DFT results

| compound | space group | theory | magnetic moment [μB/atom] |
|---|---|---|---|
| orthorhombic TaYN2 | Pnma | DFT-PBEsol | 0.00 |
| trigonal Ta2CuS4 | P3m1 | DFT-r2SCAN | 0.00 |
| triclinic Mo3In17AsO36 | P1 | DFT-HSE06 | 0.00 |
| InF3 | Cmcm | DFT-r2SCAN | 0.00 |
| orthorhombic Mg2BaO3 | Immm | DFT-r2SCAN | 0.00 |
| crednerite MnCuO2 | - | r²SCANh | 0.00 |
| CaCd2P2 | P-3m1 | DFT-HSE06 | 0.00 |
| monoclinic Mg2Li3SbO6 | C2/m | r²SCAN+rVV10 | 0.00 |